DFT results

* monoclinic Li2ZrSe3 in C2/m: DFT-r2SCAN mean distance from Li to its 6 nearest neighbours 2.775 Å
* orthorhombic CsKLi2Cl4 in Cmmm: DFT-r2SCAN mean distance from Li to its 6 nearest neighbours 3.104 Å